compound  symmetry  theory  p-type pinning energy relative to the VBM [eV]  n-type doping limit below the CBM [eV]
K2BeS2  Ibam  the study of doping limits (r2SCAN, against HSE06's band edges)  0.05  0.93
PtSc6Cl10  P-1  the study of doping limits (r2SCAN, against HSE06's band edges)  -0.72  -0.06